trigonal ordered Cd0.5Zn0.5S (space group P3m1, trigonal) (lattice parameters set to CdZnSe2 values) was studied in PBEsol, where its average nearest-neighbor distance equals 2.481 Å and its mean distance d_avg of the 4 nearest atoms from the S site equals 2.542 Å.

triclinic ordered AlP0.25As0.25Sb0.5 (space group P1, triclinic) (lattice parameters set to Ga4PAsSb2 values) was studied in PBE, where its average nearest-neighbor distance equals 2.493 Å and its mean distance d_avg of the 4 nearest atoms from the Al site equals 2.568 Å.

Ba2NbTiO6 (space group P4/mmm) (+2.25% shear strain between [100] and [001]) was studied in PBEsol, where its average nearest-neighbor distance equals 2.173 Å, its shortest Ti–neighbor distance in the first coordination shell equals 2.007 Å and its d_max from Ti to its first coordination shell equals 2.017 Å.

Within PBE, orthorhombic WTi (space group Imma, orthorhombic) (lattice parameters set to WMo values) is found to have an average nearest-neighbor distance of 2.689 Å and a mean distance d_avg of the 8 nearest atoms from the Ti site of 2.779 Å.

monoclinic ordered W0.5Mo0.5S1.5Se0.5 (space group Cm, monoclinic) ([001]–[010] shear strain: +4.5%) was studied in r²SCAN+D3(BJ), where its average nearest-neighbor distance equals 2.407 Å, its shortest Mo–neighbor distance in the first coordination shell equals 2.383 Å and its d_max from Mo to its first coordination shell equals 2.528 Å.

Within PBE, tetragonal Sr3Zr2O7 (space group I4/mmm, tetragonal) (lattice parameters set to Sr3Ti2O7 values) is found to have an average nearest-neighbor distance of 2.116 Å and a mean distance d_avg of the 6 nearest atoms from the Zr site of 2.002 Å.

Ce2MnN2Cl2 (space group I4/mmm) (+3% uniaxial strain along [001], other dimensions held) was studied in PBEsol, where its average nearest-neighbor distance equals 2.375 Å, its shortest N–neighbor distance in the first coordination shell equals 1.866 Å and its d_max from N to its first coordination shell equals 1.866 Å.

A nanosheet of GeBi2Te4 (biaxially strained in plane by +2%) was studied in PBEsol, where its average nearest-neighbor distance equals 3.018 Å, its out-of-plane distance between the outermost atoms equals 10.91 Å, its shortest Bi–neighbor distance in the first coordination shell equals 3.043 Å and its d_max from Bi to its first coordination shell equals 3.236 Å.

Within PBEsol, orthorhombic ScTaGa2 (space group Pmn21, orthorhombic) (lattice parameters set to ScTaSn2 values) is found to have an average nearest-neighbor distance of 2.778 Å and a mean distance d_avg of the 9 nearest atoms from the Ga site of 2.905 Å.

tetragonal BaTiO3 (uniaxial strain ∥ [110]: +2.4%, transverse dimensions constant) was studied in PBEsol, where its average nearest-neighbor distance equals 2.099 Å, its shortest Ba–neighbor distance in the first coordination shell equals 2.804 Å and its d_max from Ba to its first coordination shell equals 2.914 Å.

tetragonal LaYSc2O6 (space group P4/mmm, tetragonal) (lattice parameters set to LaYTi2O6 values) was studied in PBEsol, where its average nearest-neighbor distance equals 2.089 Å and its mean distance d_avg of the 6 nearest atoms from the Sc site equals 1.937 Å.

Within PBEsol, monoclinic ordered In0.125Al0.875N (space group Pm, monoclinic) (lattice parameters set to GaAl7N8 values) is found to have an average nearest-neighbor distance of 1.877 Å and a mean distance d_avg of the 4 nearest atoms from the In site of 2.083 Å.

A nanosheet of Ti3S5Te was studied in PBE, where its average nearest-neighbor distance equals 2.441 Å, its out-of-plane distance between the outermost atoms equals 3.380 Å, its unit-cell parameter a equals 3.414 Å, its unit-cell parameter b equals 18.14 Å and its average distance from the Ti site to its first coordination shell equals 2.422 Å.

A nanosheet of ordered PdSe0.5Te0.5 (lattice parameters set to Ni2SeTe values) was studied in PBEsol, where its average nearest-neighbor distance equals 2.499 Å, its out-of-plane distance between the outermost atoms equals 4.162 Å and its mean distance d_avg of the 7 nearest atoms from the Pd site equals 2.654 Å.

monoclinic HfZr5N6 (space group C2/m, monoclinic) ([010]–[001] shear strain: +1.5%) was studied in PBEsol, where its average nearest-neighbor distance equals 2.250 Å, its shortest Zr–neighbor distance in the first coordination shell equals 2.260 Å and its d_max from Zr to its first coordination shell equals 2.316 Å.

wurtzite AlN (space group P63mc, hexagonal) (lattice parameters set to GaN values) was studied in PBEsol, where its average nearest-neighbor distance equals 1.941 Å and its mean distance d_avg of the 4 nearest atoms from the Al site equals 1.947 Å.

AgYOS (space group Pmm2) (on the lattice of KYOS) was studied in PBEsol, where its average nearest-neighbor distance equals 2.279 Å and its mean distance d_avg of the 4 nearest atoms from the Ag site equals 2.808 Å.

Within PBEsol, orthorhombic ordered Ti0.5Hf0.5Si2 (space group F222, orthorhombic) (lattice parameters set to TiNbSi4 values) is found to have an average nearest-neighbor distance of 2.535 Å and a mean distance d_avg of the 10 nearest atoms from the Hf site of 2.681 Å.

YLuTa2O8 (space group C2) (+3% uniaxial strain along [010], other dimensions held) was studied in r²SCAN, where its average nearest-neighbor distance equals 1.963 Å, its shortest Ta–neighbor distance in the first coordination shell equals 1.869 Å and its d_max from Ta to its first coordination shell equals 1.951 Å.

Within PBE, a nanosheet of ordered WSe1.5Te0.5 (biaxially strained in plane by +0.8%) is found to have an average nearest-neighbor distance of 2.582 Å, an out-of-plane distance between the outermost atoms of 3.546 Å, a shortest W–neighbor distance in the first coordination shell of 2.546 Å and a d_max from W to its first coordination shell of 2.731 Å.

Within PBE, orthorhombic Ni3AgCu2Sn2 (space group Cmmm, orthorhombic) ((100)-plane biaxial strain: +1.6%, cell clamped out of plane) is found to have an average nearest-neighbor distance of 2.656 Å, a shortest Sn–neighbor distance in the first coordination shell of 2.610 Å and a d_max from Sn to its first coordination shell of 2.950 Å.

CdO (space group Pmn21) (on the lattice of SnO) was studied in PBE+D3(BJ) (remark: doubtful), where its average nearest-neighbor distance equals 2.262 Å and its mean distance d_avg of the 3 nearest atoms from the Cd site equals 2.277 Å.

rutile SnO2 (space group P42/mnm, tetragonal) ((001)-plane biaxial strain: +3%, cell clamped out of plane) was studied in LDA, where its average nearest-neighbor distance equals 2.079 Å, its shortest O–neighbor distance in the first coordination shell equals 2.079 Å and its d_max from O to its first coordination shell equals 2.117 Å.

Within LDA, a nanosheet of GeTaVS6 is found to have an average nearest-neighbor distance of 2.362 Å, an out-of-plane distance between the outermost atoms of 2.746 Å, a unit-cell parameter a of 5.893 Å and a mean distance d_avg of the 6 nearest atoms from the Ge site of 2.420 Å.

Within PBE, monoclinic NbWO4 (space group P21/c, monoclinic) ([010]–[001] shear strain: +4.5%) is found to have an average nearest-neighbor distance of 2.032 Å, a shortest Nb–neighbor distance in the first coordination shell of 2.062 Å and a d_max from Nb to its first coordination shell of 2.127 Å.

tetragonal LaC2 (space group I4/mmm, tetragonal) (lattice parameters set to YC2 values) was studied in PBEsol, where its average nearest-neighbor distance equals 1.665 Å and its mean distance d_avg of the 10 nearest atoms from the La site equals 2.600 Å.

Within PBEsol, RbOs2O6 β-pyrochlore ((001)-plane biaxial strain: +3%, cell clamped out of plane) is found to have an average nearest-neighbor distance of 2.065 Å, a shortest Rb–neighbor distance in the first coordination shell of 3.159 Å and a d_max from Rb to its first coordination shell of 3.276 Å.

Within PBE, Ga2PAs (space group R3m) (on the lattice of In2PAs) is found to have an average nearest-neighbor distance of 2.596 Å and a mean distance d_avg of the 4 nearest atoms from the Ga site of 2.630 Å.

tetragonal Sr2MnCoO6 (space group P4/mmm, tetragonal) ([100]–[001] shear strain: +3.6%) was studied in PBE, where its average nearest-neighbor distance equals 2.061 Å, its shortest Co–neighbor distance in the first coordination shell equals 1.902 Å and its d_max from Co to its first coordination shell equals 1.992 Å.

Within PBE, Pt3PdGeSi3 (space group Pm) (-1.5% biaxial strain in the (100) plane, other dimensions held) is found to have an average nearest-neighbor distance of 2.453 Å, a shortest Ge–neighbor distance in the first coordination shell of 2.505 Å and a d_max from Ge to its first coordination shell of 2.898 Å.

Within PBEsol, YInAlN3 (space group P3m1) (-3% biaxial strain in the (0001) plane, other dimensions held) is found to have an average nearest-neighbor distance of 2.188 Å, a shortest Al–neighbor distance in the first coordination shell of 2.102 Å and a d_max from Al to its first coordination shell of 2.123 Å.

monoclinic ordered RbTa0.5Nb0.5O3 (space group Pm, monoclinic) (lattice parameters set to K2TaNbO6 values) was studied in PBEsol, where its average nearest-neighbor distance equals 2.111 Å and its mean distance d_avg of the 12 nearest atoms from the Rb site equals 2.825 Å.